DFT results

HISS predicts that Sr on Hf's site in monoclinic HfO2 (space group P21/c) (net spin 1 μB at charge -1 and 0 μB at charge -2) (remark: one charge is never the lowest (negative U); such values missed their lab check) has a ΔE$_{rel}$ at q = -1, initial geometry q = -2 of 1.44 eV, a Huang–Rhys factor in charge state -1, starting from the geometry of charge state -2 of 42, an effective vibrational energy ħΩ of the charge -1 state along the -1/-2 configuration coordinate of 30 meV, a ΔE$_{rel}$ at q = -2, initial geometry q = -1 of 1.76 eV, a Huang–Rhys factor in charge state -2, starting from the geometry of charge state -1 of 52 and an effective vibrational energy ħΩ of the charge -2 state along the -1/-2 configuration coordinate of 30 meV.